compound, symmetry, functional, shear modulus μ [GPa], Young's modulus (Y) [GPa], Poisson's ratio σ, ρ [g/cm³], bulk modulus (K) [GPa], universal elastic anisotropy (AU)
Hf2MoZn2, "Cmmm, no. 65", r²SCAN, 38.1, 104, 0.37, 10.9, 127, 0.71